Simulation summary

Crystal	Space group	Functional	Remark	Result
ZnIn2SnO6	R3	r2SCAN	-	elongation of the equilibrium morphology 1
Nb4SiC3 MAX phase	-	r2SCAN	-	elongation of the equilibrium morphology 1.16; flatness of the equilibrium crystal habit 1; relative area of the most exposed facet family in the Wulff construction 33.4 %; area-weighted mean surface energy from the Wulff construction 2.17 J m-2; E_form (5 nm NP) -0.398 eV atom⁻¹; equilibrium morphology sphericity 0.95
La2Rh2In	P4/mbm	r²SCAN+rVV10	-	elongation of the equilibrium morphology 1; flatness of the equilibrium crystal habit 1.12; relative area of the most exposed facet family in the Wulff construction 33 %; area-weighted mean surface energy from the Wulff construction 1.138 J m-2; E_form (5 nm NP) -0.565 eV atom⁻¹; equilibrium morphology sphericity 0.96
Ga2SnTe	I-42d	r²SCAN+rVV10	-	elongation of the equilibrium morphology 1.03; flatness of the equilibrium crystal habit 1; relative area of the most exposed facet family in the Wulff construction 39 %; area-weighted mean surface energy from the Wulff construction 0.643 J m-2; E_form (5 nm NP) -0.020 eV atom⁻¹; equilibrium morphology sphericity 0.97
BiCdO3	R3	r2SCAN	-	elongation of the equilibrium morphology 1
RbSc3S4	P63/mmc	r²SCAN+rVV10	-	elongation of the equilibrium morphology 1; flatness of the equilibrium crystal habit 1.38; relative area of the most exposed facet family in the Wulff construction 36 %; area-weighted mean surface energy from the Wulff construction 0.81 J m-2; E_form (5 nm NP) -1.947 eV atom⁻¹; equilibrium morphology sphericity 0.91
ScGe2	Cmcm	r²SCAN+rVV10	with most of the surface rearranged	elongation of the equilibrium morphology 1.09; flatness of the equilibrium crystal habit 1.006; relative area of the most exposed facet family in the Wulff construction 43 %; area-weighted mean surface energy from the Wulff construction 1.26 J m-2; E_form (5 nm NP) -0.430 eV atom⁻¹; equilibrium morphology sphericity 0.95
PrIrCl	P-3m1	r²SCAN+D4	-	elongation of the equilibrium morphology 1; flatness of the equilibrium crystal habit 13.05; relative area of the most exposed facet family in the Wulff construction 86 %; area-weighted mean surface energy from the Wulff construction 0.22 J m-2; equilibrium morphology sphericity 0.38
TaRe	Cmmm	r2SCAN	-	elongation of the equilibrium morphology 1.02; flatness of the equilibrium crystal habit 1.082; relative area of the most exposed facet family in the Wulff construction 30 %; area-weighted mean surface energy from the Wulff construction 3.24 J m-2; E_form (5 nm NP) 0.153 eV atom⁻¹; equilibrium morphology sphericity 0.96
SrIr2O6	P-31m	r2SCAN	-	elongation of the equilibrium morphology 1; flatness of the equilibrium crystal habit 1.25; area-weighted mean surface energy from the Wulff construction 0.873 J m-2; E_form (5 nm NP) -1.300 eV atom⁻¹; equilibrium morphology sphericity 0.89
SrNi4O8	R-3m	r²SCAN+U	-	elongation of the equilibrium morphology 1; flatness of the equilibrium crystal habit 1.17; area-weighted mean surface energy from the Wulff construction 0.86 J m-2; E_form (5 nm NP) -1.164 eV atom⁻¹
NaDySe2	R-3m	r²SCAN+rVV10	-	elongation of the equilibrium morphology 1; flatness of the equilibrium crystal habit 1.17; relative area of the most exposed facet family in the Wulff construction 81 %; area-weighted mean surface energy from the Wulff construction 0.58 J m-2; E_form (5 nm NP) -1.867 eV atom⁻¹; equilibrium morphology sphericity 0.84
BaNiO2	Cmcm	r²SCAN+U	-	elongation of the equilibrium morphology 1.71; flatness of the equilibrium crystal habit 1.121; relative area of the most exposed facet family in the Wulff construction 33 %; area-weighted mean surface energy from the Wulff construction 0.87 J m-2; E_form (5 nm NP) -1.897 eV atom⁻¹; equilibrium morphology sphericity 0.89
Sc5SeS5	C2/m	r2SCAN	-	elongation of the equilibrium morphology 1.02; flatness of the equilibrium crystal habit 1.16; relative area of the most exposed facet family in the Wulff construction 37 %; area-weighted mean surface energy from the Wulff construction 0.582 J m-2; E_form (5 nm NP) -2.019 eV atom⁻¹; equilibrium morphology sphericity 0.81
Pd5Te6	C2/m	r2SCAN	with most of the surface rearranged	elongation of the equilibrium morphology 1.11; relative area of the most exposed facet family in the Wulff construction 31 %; equilibrium morphology sphericity 0.91
Mn3Ir5	Cmmm	r2SCAN	-	elongation of the equilibrium morphology 1.012; flatness of the equilibrium crystal habit 1.01; area-weighted mean surface energy from the Wulff construction 2.38 J m-2; E_form (5 nm NP) -0.058 eV atom⁻¹; equilibrium morphology sphericity 0.92
SrTl	Pm-3m	r²SCAN+rVV10	-	elongation of the equilibrium morphology 1; flatness of the equilibrium crystal habit 1; relative area of the most exposed facet family in the Wulff construction 58 %; area-weighted mean surface energy from the Wulff construction 0.692 J m-2; E_form (5 nm NP) -0.352 eV atom⁻¹; equilibrium morphology sphericity 0.96
Zr4NbGa3	I4/mcm	r2SCAN	-	elongation of the equilibrium morphology 1; flatness of the equilibrium crystal habit 1.02; area-weighted mean surface energy from the Wulff construction 1.914 J m-2; E_form (5 nm NP) -0.297 eV atom⁻¹; equilibrium morphology sphericity 0.98
Sc4SiS2	Cmcm	r2SCAN	-	elongation of the equilibrium morphology 1.08; flatness of the equilibrium crystal habit 1.07; relative area of the most exposed facet family in the Wulff construction 45 %; area-weighted mean surface energy from the Wulff construction 1.055 J m-2; E_form (5 nm NP) -1.320 eV atom⁻¹; equilibrium morphology sphericity 0.92
Co6GeSi	P4/mmm	r2SCAN	-	elongation of the equilibrium morphology 1; flatness of the equilibrium crystal habit 1.02; area-weighted mean surface energy from the Wulff construction 1.91 J m-2; E_form (5 nm NP) 0.039 eV atom⁻¹; equilibrium morphology sphericity 0.93
1:2 ordered perovskite Ba3MgNb2O9	-	r2SCAN	-	elongation of the equilibrium morphology 1; flatness of the equilibrium crystal habit 1.27; relative area of the most exposed facet family in the Wulff construction 53 %; area-weighted mean surface energy from the Wulff construction 1.05 J m-2; E_form (5 nm NP) -3.100 eV atom⁻¹; equilibrium morphology sphericity 0.93
CuGeAsSe	R3m	r²SCAN+rVV10	-	elongation of the equilibrium morphology 1; flatness of the equilibrium crystal habit 1.23; relative area of the most exposed facet family in the Wulff construction 33 %; area-weighted mean surface energy from the Wulff construction 0.656 J m-2; E_form (5 nm NP) -0.068 eV atom⁻¹; equilibrium morphology sphericity 0.93
MgOsO4	Cmmm	r2SCAN	-	elongation of the equilibrium morphology 1.24; flatness of the equilibrium crystal habit 1.06; relative area of the most exposed facet family in the Wulff construction 46 %; area-weighted mean surface energy from the Wulff construction 0.996 J m-2; E_form (5 nm NP) -1.642 eV atom⁻¹; equilibrium morphology sphericity 0.92
Ti6In2O	C2/m	r2SCAN	-	elongation of the equilibrium morphology 1.11; flatness of the equilibrium crystal habit 1.003; relative area of the most exposed facet family in the Wulff construction 23 %; area-weighted mean surface energy from the Wulff construction 1.67 J m-2; E_form (5 nm NP) -0.621 eV atom⁻¹; equilibrium morphology sphericity 0.92